DFT results

Task: estimate the GGA-PBEsol result for Rb6H4IBr (#12) (with the lattice vectors of Cs6H4IBr) (remark: without LO-TO splitting).
Answer: top optical phonon 576 cm-1

Task: estimate the PET-MAD-S 1.6 (machine-learned potential) result for Cd5Se2Te3 (R3m) (remark: without LO-TO splitting).
Answer: top optical phonon 185 cm-1

Q: What does r2SCAN+D3(BJ) give for HfW3Se7Te (#156) (remark: without LO-TO splitting)?
A: The top optical phonon is 296 cm-1.

Q: What does PET-OMAD-S (machine-learned potential) give for CaIrN (#131) (remark: doubtful: it relaxed to a cell whose proportions differ from the given one's by over 8%; without LO-TO splitting)?
A: The top optical phonon is 807 cm-1.